We ran r2SCAN ΔSCF on r2SCAN+rVV10 geometries on an Al atom (in C2H6Al; bonded to 2 C, and to 2 O of the surface) of the adsorbed product of the step O-H* + AlMe3 → O-AlMe2* + CH4 on hydroxylated α-Al2O3(0001), with 15.3 bridging OH per nm² (coverage 0.73 per nm²) (remark: its lab check passed, but had no case like this; the product may have lower forms) and found that its core-level Al 2p3/2 binding-energy shift (relative to the substrate's own line) is -0.25 eV and its initial-state part of the Al 2p3/2 shift (relative to the substrate's own line) is -0.47 eV.